Computed values

compound, symmetry, system, functional, result
LaYCu2Sb4, P4mm, -2.4% uniaxial strain along [100], LDA, mean density of states in a window of roughly ±0.2 eV centred on EF 0.279 states/eV per atom; strain energy Es 3.780 meV per atom; uniaxial stress (tension positive) -2.398 GPa
Nb2GeSn, "P-6m2, No. 187", -, GGA-PBE, mean density of states in a window of roughly ±0.2 eV centred on EF 0.862 states/eV per atom
cobalt platinum palladium silicide (Co2PtPd2Si5), "P4mm, No. 99", -, LDA, mean density of states in a window of roughly ±0.2 eV centred on EF 0.502 states/eV per atom
TiW2GeSi5, "I4mm, No. 107", under biaxial strain of +2% in the (001) plane, LDA, mean density of states in a window of roughly ±0.2 eV centred on EF 0.253 states/eV per atom
intermetallic YPt, "Pnma, No. 62", fixed YNi cell, GGA-PBE, mean density of states in a window of roughly ±0.2 eV centred on EF 0.565 states/eV per atom
hafnium vanadium platinum silicide (Hf2VPtSi4), "Pm, No. 6", [100] axis strained uniaxially by -1%, r²SCAN, mean density of states in a window of roughly ±0.2 eV centred on EF 0.564 states/eV per atom; strain energy Es 0.934 meV per atom; uniaxial stress (tension positive) -1.065 GPa
intermetallic Co3Ag3Sn2, "P4mm, No. 99", P = 10 GPa, LDA, mean density of states in a window of roughly ±0.2 eV centred on EF 0.876 states/eV per atom; spin polarization around the Fermi energy -33.21 %; maximum local spin moment 0.457 μB
Si3C2Ge, "P3m1, No. 156", -, PBE+SOC, mean density of states in a window of roughly ±0.2 eV centred on EF 0.245 states/eV per atom